## tetragonal Cu1 Nb4 Si1 in P4/mcc, tetragonal, (110)-oriented surface, Nb termination above CuSi
r2SCAN results
work function: 3.80 eV